DFT results

With r2SCAN meta-GGA, we obtain for CuPd₂Mg (P4/mmm) a heat of formation of -0.5 eV atom⁻¹. Calculations on NiHfMg₂ (Cmcm) with r2SCAN meta-GGA yield a ρ of 6.19 g/cc, a decomposition energy ΔEd (compound minus competing phases) of 27 meV per atom, a cohesion energy of 3.83 eV atom⁻¹ and an electronic density of states at the Fermi level N(EF) of 0.45 per eV per atom. Calculations on RuInO₄ (P2₁/c) with r2SCAN meta-GGA yield a heat of formation of -1.4 eV atom⁻¹. Calculations on HgNa₂SiO₄ (Pc) with r2SCAN meta-GGA yield a G-modulus of 22 GPa and an elastic modulus of 61 GPa. Calculations on Cu2NiAl (Pmma) with r2SCAN meta-GGA yield a net magnetization of 0.0 μ_B/atom. With r²SCANh, we obtain for NaMg₅Nb₅O₂₁S (P1) a computed band-gap energy of 5.1 eV. With r2SCAN meta-GGA, we obtain for AlTlS₂ (I4̄2d) a volume per atom of 25 Å³/atom. With r2SCAN meta-GGA, we obtain for Th₂NiN₃ (Immm) a volume per atom of 14 Å³/atom. Calculations on W₃ScB₄ (Amm2) with DFT (PBEsol) yield a B0 of 299 GPa. Calculations on Ga₂Se₅ (C2/m) with HSE06 hybrid DFT yield a computed band-gap energy of 1.7 eV. With r2SCAN meta-GGA, we obtain for Ta₃KS₆ (P6̄2m) a G-modulus of 24 GPa and an elastic modulus of 61 GPa. Calculations on the (100) surface of (CO2)(TeF6) (P2/m) with r²SCAN+rVV10 yield a specific surface energy of 0.1 J/m^2.